According to PBEsol ΔSCF on r2SCAN+rVV10 geometries, an F atom (bonded to Hf of the surface) of reacted HF (split into F (on Hf) and H (on O)) on HfO<sub>2</sub> (amorphous, bare surface) (at a coverage of 0.84/nm²) (remark: not checked against measurements; one small patch, and a learned potential made the glass; other products may be lower) has a core-level F 1s binding-energy shift (relative to F bonded to H in gaseous HF) of -4.64 eV.
At the HSE06 ΔSCF on r2SCAN+rVV10 geometries level, an F atom (bonded to Ta; F-Ta 1.84 Å) of intact adsorbed TaF5 on SiO<sub>2</sub>(101) (α-cristobalite, single SiOH: 4.9 nm⁻²) (at a coverage of 0.61/nm²) (remark: not checked against measurements) shows a core-level F 1s binding-energy shift (relative to F bonded to Ta in gaseous TaF5, a mean over 5 such atoms) of -0.80 eV.
At the PBEsol ΔSCF on r2SCAN+rVV10 geometries level, an F atom (bonded to C; one of 3 alike) of intact adsorbed CF3 on bare, unpassivated NiSi(010) (space group No. 62, Pnma setting, b shortest) (at a coverage of 0.89/nm²) (remark: not checked against measurements; the thin slab distorts; the surface is metastable, as it has a lower form; at best metastable, as a reacted form is lower) shows a core-level F 1s binding-energy shift (relative to F bonded to H in gaseous HF, after adding the adsorbate-free surface's work function) of -2.91 eV.
According to r2SCAN ΔSCF on r2SCAN+rVV10 geometries, an F atom (in F5W; bonded to W, and to La of the surface) of the adsorbed product of the step O-H* + WF6 → O-WF5* + HF on hexagonal La<sub>2</sub>O<sub>3</sub>(0001) hydroxylated to 10.0 OH groups/nm² (at a coverage of 0.83/nm²) (remark: not checked against measurements; one of several forms of this termination; the surface is metastable, as it has a lower form; the product may have lower forms; a little less sure, as it converged slowly) has a core-level F 1s binding-energy shift (relative to F bonded to W in gaseous WF6) of -5.70 eV and a final-state (screening) part of the F 1s shift (relative to F bonded to W in gaseous WF6) of -1.33 eV.